Simulation summary

Task: estimate the GGA-PBEsol result for atomic nitrogen adsorbed on the (0001) surface of ruthenium metal (P6₃/mmc) (N coordinated to 2 terrace Ru and 1 step-base Ru in an fcc site at the A step (close-packed, square microfacet) of the unreconstructed stepped (011̄9) surface, 10.5 Å mean terrace width, A/B steps alternating, 1 N every 8.1 Å along the step).
Answer: vertical distance above the unrelaxed step edge -1.01 Å, lateral distance from the unrelaxed step edge (positive towards the lower terrace) 3.22 Å and minimum N-Ru distance 1.91 Å

Task: estimate the GGA-PBEsol result for the Au impurity on the (111) surface of nickel (Fm3̄m) (unreconstructed vicinal (557), A-type steps, 12.0 Å terraces, Au adatom attached to the step, one per 7.3 Å of step length).
Answer: vertical distance above the unrelaxed step edge 0.11 Å, lateral distance from the unrelaxed step edge (positive towards the lower terrace) 2.15 Å and minimum Au-Ni distance 2.55 Å

Task: estimate the GGA-PBEsol result for adsorbed atomic O on the (111) surface of Cu (Fm-3m) (unreconstructed, with the B step (close-packed, with a triangular microfacet), on the vicinal (332) surface with terraces 11.7 Å wide, one O per 7.6 Å of step, with O at the step, bonded to 1 Cu of the step's edge).
Answer: vertical distance above the unrelaxed step edge 1.30 Å, lateral distance from the unrelaxed step edge (positive towards the lower terrace) 0.80 Å and minimum O-Cu distance 1.69 Å

Q: What does GGA-PBEsol give for adsorbed atomic O on the (111) surface of Rh (Fm-3m) (unreconstructed, with the B step (close-packed, with a triangular microfacet), on the vicinal (332) surface with terraces 12.3 Å wide, one O per 8.0 Å of step, with O at the step, bonded to 2 Rh of the step's edge and 1 Rh of the step's foot)?
A: The vertical distance above the unrelaxed step edge is -0.06 Å, the lateral distance from the unrelaxed step edge (positive towards the lower terrace) is 1.25 Å and the minimum O-Rh distance is 1.96 Å.

Q: What does GGA-PBEsol give for the Ag impurity on the (111) surface of platinum (Fm3̄m) (surface: vicinal (332) (unreconstructed), step: B (close-packed, triangular microfacet), terrace width: 12.8 Å, line density: 1 Ag/8.3 Å of step, site: substitutional Ag_Pt (top layer, step foot))?
A: The vertical distance above the unrelaxed step edge is -2.05 Å, the lateral distance from the unrelaxed step edge (positive towards the lower terrace) is 1.00 Å and the minimum Ag-Pt distance is 2.73 Å.

Q: What does GGA-PBEsol give for atomic chlorine adsorbed on the (110) surface of molybdenum (Im3̄m) (unreconstructed vicinal (5 4 1̄) surface, steps along [11̄1], terrace width 11.5 Å, one Cl per 8.1 Å of step length, Cl at a step site coordinated to 2 terrace and 1 step-foot Mo atoms)?
A: The vertical distance above the unrelaxed step edge is -0.35 Å, the lateral distance from the unrelaxed step edge (positive towards the lower terrace) is 3.19 Å and the minimum Cl-Mo distance is 2.43 Å.

Q: What does GGA-PBEsol give for adsorbed atomic Cl on the (111) surface of Ag (Fm-3m) (unreconstructed, with the A step (close-packed, with a square microfacet), on the vicinal (557) surface with terraces 14.1 Å wide, one Cl per 8.6 Å of step, with Cl at the step, in an fcc hollow, bonded to 1 Ag of the step's edge and 2 Ag of the terrace)?
A: The vertical distance above the unrelaxed step edge is 1.91 Å, the lateral distance from the unrelaxed step edge (positive towards the lower terrace) is -1.55 Å and the minimum Cl-Ag distance is 2.56 Å.

Q: What does GGA-PBEsol give for the In impurity on the (111) surface of palladium (Fm3̄m) (In adatom attached to the close-packed B-type step (triangular microfacet) of unreconstructed vicinal (332), terrace width 12.7 Å, one In per 8.2 Å of step)?
A: The vertical distance above the unrelaxed step edge is -0.05 Å, the lateral distance from the unrelaxed step edge (positive towards the lower terrace) is 2.28 Å and the minimum In-Pd distance is 2.67 Å.